| Compound | Symmetry | System | Functional | Remark | Result |
|---|---|---|---|---|---|
| Ti2Sn | #194 | - | DFT-PBEsol | - | shear modulus (Hill average) 64.65 GPa; Young's modulus (Hill average) 165.5 GPa; elastic constant C11 225.3 GPa; elastic constant C12 111.2 GPa; elastic constant C13 46.73 GPa; elastic constant C33 268.6 GPa |
| kotulskite (PdTe) | - | - | PET-OMat-S (machine-learned potential) | - | lowest optical phonon at the zone centre (negative if imaginary) 68.02 cm⁻¹ |
| BeSO4 | I-4 | -2.4% biaxial strain in the (001) plane | DFT-PBEsol | doubtful | hole mass (harmonic mean over directions) 4.058 m_e |
| TlSbTe2 | #166 | - | r2SCAN+rVV10 | doubtful: so small a gap may close between the k-points | theoretical band gap 0.09 eV |
| half-Heusler TiNiGe | #216 | - | DFT-PBEsol | - | volume 14.6 Å³ per atom |
| Ba3PbSe4 | #221 | - | DFT-PBEsol | doubtful | hole mass (harmonic mean over directions) 0.215 m_e |
| Pb2Si | Fm-3m | - | DFT-PBEsol | - | volume 28.4 Å³ per atom |
| half-Heusler YNiBi | - | - | PET-OMat-S (machine-learned potential) | - | volume 22.8 Å³ per atom |